Li_Ga-Mn_Ga in wurtzite gallium(III) nitride [P6_3mc, hexagonal] (charge +1, spin 1/2, about Cs symmetry, nucleus: Ga with 4 N at 1.92 to 1.96 Å, 6.12 Å from the atom with the most spin, mean of 2 alike) was studied in PBEsol on HSE06 geometries (remark: the ground state is unsure; may not be the lowest state of this charge; may be spin-contaminated; the isotropic part lacks core polarization), where its isotropic hf interaction constant a of ⁶⁹Ga equals 68.7 MHz and its axial hyperfine coupling constant b of ⁶⁹Ga (with A∥ = a + 2b) equals 1.13 MHz.